r2SCAN+rVV10 gives the reaction O-H* + Ta(NMe2)5 → O-Ta(NMe2)4* + HNMe2 (first ligand exchange) on hydroxylated wz-ZnO(0001) with 5.6 bridging OH per nm² (1.08 nm² surface cell) (remark: the polar slab has an unscreened field) a H-N distance at the transition state (a bond that the reaction forms) of 1.26 Å, a Ta-O distance at the transition state (a bond that the reaction forms) of 2.11 Å, a O-H distance at the transition state (a bond that the reaction breaks) of 1.25 Å, a Ta-N distance at the transition state (a bond that the reaction breaks) of 2.32 Å and a lower bound on the transition state's imaginary frequency of 804 cm-1. HSE06 hybrid DFT predicts that a phosphorus-on-carbon substitution next to a scandium-on-silicon substitution in 4H-silicon carbide (4H polytype, charge +1, spin 1/2, on the quasi-cubic site of C and the quasi-cubic site of Si, about Cs symmetry, nucleus: Si with 4 C at 1.87 to 1.89 Å, 4.48 Å from the atom with the most spin, mean of 2 alike) (remark: the isotropic part lacks core polarization) has a principal ²⁹Si hyperfine value (smallest in size) of -3.34 MHz, a principal ²⁹Si hyperfine value (middle in size) of -3.71 MHz and a principal ²⁹Si hyperfine value (largest in size) of -11.1 MHz. r2SCAN+rVV10 predicts that (111)-oriented polar orthorhombic Hf0.5Zr0.5O2 (space group Pca2_1) between short-circuited (0001)-oriented ruthenium electrodes (6 cation planes thick, ordered alloy, hcp Ru strained to fit the film, abrupt single-domain model, polarization counted from cubic fluorite, with Hf in place of all the outermost cations at its top interface, polarized toward the top interface, planes counted from the interface that the polarization points away from) (remark: not checked against measurements) has a density of states at the Fermi level in cation plane 1 of 0.093 per eV per cation, a density of states at the Fermi level in cation plane 2 of 0.0054 per eV per cation, a density of states at the Fermi level in cation plane 3 of 0.00026 per eV per cation, a density of states at the Fermi level in cation plane 4 of 0.00031 per eV per cation, a density of states at the Fermi level in cation plane 5 of 0.0057 per eV per cation and a density of states at the Fermi level in cation plane 6 of 0.13 per eV per cation. PBEsol on r2SCAN geometries predicts that a platinum interstitial defect in Ta4N5 (I4/m, no. 87) (remark: not checked against measurements) has a solution energy (against bulk Pt) of 4.46 eV. RPBE//rev-vdW-DF2 predicts that the reaction Ir(hfac)(CO)2* → Ir(hfac)(CO)* + CO* on Ir(211) precovered with 7.7 NH per nm² (1.82 nm² cell, hfac: hexafluoroacetylacetonate) (remark: it binds differently on the clean surface; the top lies below the separated reactants or products) has an energy of the transition state less that on the clean surface, both relative to the gas of 2.02 eV. RPBE on r2SCAN geometries predicts that vacancy-mediated iridium diffusion in NbSi2 (niobium disilicide) (P6222, no. 180) (substitutional on the Si site, paired with a Si vacancy, chemical potentials limited by the elemental phases or spontaneous vacancy formation, competing compounds neglected) (remark: the same calculation in r2SCAN missed its lab check; diffusion in real samples may be far faster) has an activation energy of diffusion with equilibrium vacancies (Nb-rich) of 1.88 eV and an activation energy of diffusion with equilibrium vacancies (Si-rich) of 2.67 eV. r2SCAN+rVV10 gives lithium-doped HfO2 in the polar Pca2_1 phase, Li on 6.25% of cation sites with compensating V_O on 4.69% of O sites (mechanically free, single Hf30Li2O61 SQS, monodomain, long axis as 1, polarization as 3, sign of P taken from the fluorite reference) (remark: not checked against measurements; uncertain, as one strain is very soft) a piezoelectric constant d33 of -1.0 pm/V, a piezoelectric constant d31 of 6.9 pm/V, a piezoelectric constant d32 of -5.3 pm/V, a piezoelectric constant d15 of 8.4 pm/V and a piezoelectric constant d24 of 14.9 pm/V. r2SCAN meta-GGA predicts that a Zn atom (bonded to 3 O; to 4 O without the defect; 1.84 Å from the defect) at an O vacancy with one H 3.9 Å away (charge -1; as H on metal; the missing O was bonded to 3 Ga; the metals nearest to the vacant site are Ga at 1.3 Å, Ga at 1.5 Å, Zn at 1.8 Å, Zn at 3.2 Å and Zn at 3.3 Å) in a-Ga-Zn-O (cation ratio Ga:Zn = 1:1) (remark: such values missed their lab check; a learned potential made the glass; metals trap two of the electrons) has a quadrupole coupling C_Q of ⁶⁷Zn of 22.3 MHz and a field-gradient asymmetry η of 0.23. rev-vdW-DF2 predicts that an ordered monolayer of the phosphonic acid C10H6F17O3P (R-PO(OH)2 → RPO3H* + ½ H2, R = 1H,1H,2H,2H-perfluorodecyl) on clean NiAl(110) (2.47 molecules/nm², 2 per cell) has a number of gauche bonds in the tails of 1 per cell, a mean number of bonds to the surface of 2 per molecule and a mean bond length from the molecule's O to the surface's Al of 1.88 Å. r2SCAN+rVV10 predicts that the reaction N-H* + Hf(OMe)4 → N-Hf(OMe)3* + MeOH (first ligand exchange) on β-Si3N4(0001), surface coverage 6.0 NH2 nm⁻² and 6.0 NH nm⁻² (1.50 nm² surface cell) (remark: this method missed its lab check on barriers; the path ends above the lowest product, and the step's own rise may be far lower) has an overall barrier (largest rise from any state to a later one, desorption included) of 1.37 eV. HSE06 on r2SCAN+rVV10 geometries predicts that polar orthorhombic (Pca21) ZrO2 (clamped to the polar phase's (101) plane at +3% biaxial strain, in its own lowest orientation) (remark: not checked against measurements) has an energy relative to the polar Pca21 film of -0.1 meV per formula unit. r2SCAN+rVV10 predicts that the reaction AlCl3 → AlCl2* + Cl* (dissociative adsorption) on bare Si(100), with buckled dimers (p(2×2)) (1.18 nm² cell) (remark: its k-points omit Γ, so the gap may be too wide) has a highest occupied level of the slab (before the step, relative to vacuum) of -5.35 eV and a lowest unoccupied level of the slab (before the step, relative to vacuum) of -4.90 eV. DFT-LDA predicts that w-Zn0.67Mg0.33O with 4.17% La and 2.08% compensating vacancies on the cation sublattice (stress-free, Zn29Mg16La2O48 SQS supercell, one configuration) (remark: not checked against measurements) has a static permittivity perpendicular to c (at fixed strain) of 8.14 and a static permittivity along c (at fixed strain) of 10.11. DD-r2SCAN gives C on Al's site next to Ca on Al's site in alpha-Al2O3 (R-3c) (in its lowest form at each charge) (remark: not checked against measurements) a relaxation volume (charge -2, Fermi level at the valence band top) of 16.8 Å³, a relaxation volume (charge -2, Fermi level at the conduction band bottom) of 0.7 Å³, a slope of the formation energy with tensile biaxial strain in the (001) plane (charge -2, Fermi level at the valence band top) of -748 meV/%, a slope of the formation energy with tensile strain under uniaxial stress along [100] (charge -2, Fermi level at the valence band top, minimum over orientations) of -376 meV/% and a slope of the formation energy with tensile strain under uniaxial stress along [100] (charge -2, Fermi level at the valence band top, maximum over orientations) of -180 meV/%. RPBE//r2SCAN+rVV10 gives the reaction O-BCl2* + N2H4 → O-BCl(NHNH2)* + HCl (co-reactant's ligand exchange; following O-H* + BCl3 → O-BCl2* + HCl; the grafted B is bonded to one O of the surface) on (101) surface of α-cristobalite SiO2 with 4.9 Q³ silanols per nm² (1.63 nm² supercell) (remark: r2SCAN+rVV10 missed its lab check on barriers; the saddle covers only part of the step) an activation barrier (from the adsorbed state) of 0.79 eV, a transition-state energy (relative to the separated reactants) of -0.24 eV and an overall barrier (largest rise from any state to a later one, desorption included) of 0.79 eV. r2SCAN with HSE06 band edges gives a zinc-on-gallium substitution in ordered Ga0.25Al0.75P (P-43m, no. 215) (ordered alloy, under the most favorable growth conditions for the defect, Δμ_Zn = -0.2 eV and Δμ_Ga = -0.65 eV relative to the elemental phases) (remark: not checked against measurements) a formation energy with Fermi level at valence band top (charge -1) of 1.35 eV and a formation energy with Fermi level in mid gap of 0.20 eV.